Computed values

With MS-PBEl, we obtain for trigonal Ti3WAl2 [P-3m1] a formation energy of -0.34 eV per atom.

Calculations on orthorhombic TiMoSi2 [Pmm2] with PET-OMAD-S (machine-learned potential) yield a formation energy of -0.47 eV per atom.

With PBEsol, we obtain for cubic RhZnSn [F-43m] a formation energy of -0.30 eV per atom.

Calculations on triclinic GaScAl3N5 [P1] with r2SCAN yield a formation energy of -1.42 eV per atom.

Calculations on tetragonal Ti2Ru3 [I4/mmm] with r2SCAN yield a formation energy of -0.52 eV per atom.

Calculations on monoclinic LuBiO4 [C2/c] with LDA (remark: doubtful: it includes the strain energy of another functional's geometry) yield a formation energy of -2.37 eV per atom.

Experiment gives TiO2 (phase not stated) a formation enthalpy of -944 kJ/mol, or -3.261 eV/atom (298 K). With LDA, we obtain for TiO2(B) a formation energy of -3.39 eV per atom.

Calculations on AlGa4As5 [R3m] with PBEsol yield a formation energy of -0.34 eV per atom.

Calculations on orthorhombic Y2Ru2Ga [Immm] with HSE06 yield a formation energy of -0.57 eV per atom.

Calculations on trigonal Pb3Hg3S4Se2 [P3m1] with HSE06 yield a formation energy of -0.32 eV per atom.

With HSE06, we obtain for orthorhombic SnGe5Si2 [Amm2] a formation energy of 0.06 eV per atom.

With r2SCAN+rVV10, we obtain for tetragonal Sc3CuAl2 [P4/mmm] a formation energy of -0.43 eV per atom.

Calculations on orthorhombic La2ZrTiGe2 [Immm] with PBEsol yield a formation energy of -0.66 eV per atom.

Calculations on rhombohedral In4BP2As3 [R3m] with PET-OMat-S (machine-learned potential) yield a formation energy of 0.01 eV per atom.

Calculations on monoclinic Ca6Se5 [C2/m] with HSE06 yield a formation energy of -1.97 eV per atom.

With PET-OMAD-S (machine-learned potential), we obtain for rhombohedral Sn2GeSi7 [R3m] a formation energy of 0.11 eV per atom.